Calculated properties

* LiGaAsCl (No. 24), ε_biax = -1% in the (010) plane: DFT-PBE (010) out-of-plane strain 0.802 %